First-principles data

ZrAs (Fm-3m) by r2SCAN+rVV10 => median-to-maximum ratio of the plasma frequencies along the three principal axes 1, solar absorption efficiency of a flat surface 44 %, light transmittance τ_v of a layer of thickness 10 nm under daylight illumination 39 %, plasmonic figure of merit −ε′/ε″ at 633 nm 0.00, optical reflectivity at a wavelength of 633 nm 35 %, difference in reflectivity between polarization directions at a wavelength of 633 nm 0 points
La₂AlI₂ (P3̄m1) by DFT-r2SCAN => median-to-maximum ratio of the plasma frequencies along the three principal axes 1, solar absorption efficiency of a flat surface 68 %, light transmittance τ_v of a layer of thickness 200 nm under daylight illumination 1 %, plasmonic figure of merit −ε′/ε″ at 555 nm 0.00, optical reflectivity at a wavelength of 555 nm 24 %, difference in reflectivity between polarization directions at a wavelength of 555 nm 17 points